Computed values

dehydrated a-SiO2 (strained, exposed Si sites, 1.4 free OH nm⁻²), C atom (bonded to 3 H and C; 2.2 Å above the adsorbate-free surface's top heavy atom) of intact adsorbed iPrOH, surface coverage 0.69 nm⁻² by HSE06 ΔSCF on r²SCAN+rVV10 geometries (remark: not checked against measurements; one small patch, and a learned potential made the glass; the surface is metastable, as it has a lower form; at best metastable, as a reacted form is lower) → core-level C 1s binding-energy shift (relative to C bonded to 3 H and C in gaseous iPrOH) 1.26 eV